First-principles data

We ran GGA-PBEsol on Ir6Cu6Al11Ga (P1) (middle pair) (remark: doubtful: the cells may differ in a second way, such as a distortion that only some of them made, so their differences needn't come from the stated change) and found that its binding energy E$_b$ of the defect pair (negative for attraction) is -0.175 eV.

When the (110) surface of HfZrMoIr (F-43m) (6.9 Å film) is calculated with HSEsol+SOC (remark: doubtful: it includes the strain energy of another functional's geometry), the γ$_{surf}$ is 2.8 J/m^2.

When silicon carbide (Cm, no. 8) is calculated with GFN1-xTB (tight binding), the N(E) within ~0.4 eV of E$_F$ is 0.105 states/eV per atom.

We ran r²SCAN on a gallium atom occupying a tin lattice site (site 3 of 3) in MgLa$_2$Pt$_3$Sn$_4$ (C222, no. 21) (1 in 12) and found that its a-axis length is 6.369 Å, its unit-cell parameter b is 6.367 Å, its c lattice constant is 11.33 Å, its mean distance between the dopant and its 5 nearest neighbours is 2.589 Å and its relative change in volume per atom is -1.037 %.

We ran GGA-PBEsol on Cu2InAlTe4 (I-4) and found that its bulk modulus B is 54 GPa.

We ran vdW-DF3-opt1 on Na substituting for Ca in Ca3YAu4 (Im-3m) (1 in 12) and found that its substitution energy is 1.1 eV.

We ran r²SCAN on the (010) surface of Ca2ZrSnS6 (P21/c) (10.5 Å film) and found that its electron affinity (EA) is 5.1 eV.

We ran GGA-PBEsol on a tantalum atom occupying a hafnium lattice site in C15 HfFe$_2$ (25% Ta) and found that its N(E) within ~0.4 eV of E$_F$ is 0.975 states/eV per atom, its DOS spin polarization near E$_F$ is -17.16 %, its total magnetic moment per cell is 12.21 Bohr magnetons and its largest local magnetic moment (spin contribution) is 1.729 Bohr magnetons.

We ran MS-PBEl on a neutral La vacancy (site 1 of 3) in Ca3La5 (P4/mmm) (32-atom cell) and found that its N(E) within ~0.4 eV of E$_F$ is 1.366 states/eV per atom.

When VMoF$_6$ (R$\bar{3}$, no. 148) is calculated with LDA+U, the net magnetic moment μ is 0.6 μB/atom.

When a neutral N vacancy (next to 1 Ta and 5 W) in Ta2W3MoN6 (Cm) (36-atom cell) is calculated with MS0, the N(E) within ~0.4 eV of E$_F$ is 0.358 states/eV per atom.

We ran EAM (force field) on Ta5Mo2 (C2/m) (remark: without LO-TO splitting) and found that its highest phonon wavenumber at q = 0 (without LO–TO splitting) is 205 cm^-1.